First-principles data

[MACE-MPA-0 (machine-learned potential)] Na2HfSeO6 [R-3], on the lattice of Na2HfTeO6: lowest optical phonon at the zone centre (negative if imaginary) = 46.80 cm⁻¹
[GGA-PBEsol] Na2TlPO4 [I-42m, No. 121]: mean electronic relative permittivity = 3.444, long-wavelength refractive index (mean over directions) = 1.856, birefringence (extraordinary less ordinary index) = 0.015
[MS0] BeCd2Se3 [P3m1]: formation energy = -0.61 eV per atom
[HISS] ordered Ba0.5Sr0.5NbO3 [Fm-3m, No. 225]: computed band gap = 0.00 eV
[r²SCAN] MgCu2Sn [P4/mmm, No. 123] (remark: doubtful): mean Fermi velocity = 10.65 10⁵ m/s
[r²SCAN] ordered YSc0.5In0.5N2 [I4/mmm, No. 139], under an applied pressure of 3 GPa: change in volume = -1.619 %
[HSE] TaCu [P-6m2, No. 187]: elastic Debye temperature = 280.7 K
[GGA-PBEsol] Ga2B2AsPSb2 [C2, No. 5] (remark: doubtful: the gap is so narrow that the bands may be inverted): electron effective mass = 0.26 electron masses
[PET-OMat-S (machine-learned potential)] Sc5Te [P4/mmm, No. 123]: volume = 24.1 Å³ per atom
[LDA] Cs2RuBrCl5 [I4mm, No. 107] (remark: doubtful: it includes the strain energy of another functional's geometry): formation energy = -1.41 eV per atom
[SevenNet-0 (machine-learned potential)] Zr2RuGe [P2_1/m, No. 11], at the lattice parameters of Zr2CoGe: lowest optical phonon at the zone centre (negative if imaginary) = 65.47 cm⁻¹
[GGA-PBEsol] NaAlS2 [R-3m, No. 166]: bulk modulus = 63 GPa
[r²SCAN] MgZnSSe [Pmm2]: longest distance from Zn to its first shell of neighbours = 2.452 Å
[r²SCAN] Sr2ScO3H [I4mm, No. 107]: formation energy = -2.82 eV per atom
[HSE] Mg2Co3In [Cmmm], on the lattice of Mg2Rh3In: magnetic moment = 0.89 μB per atom
[PET-OMAD-S (machine-learned potential)] SiTeS [I2_12_12_1, No. 24]: formation energy = -0.30 eV per atom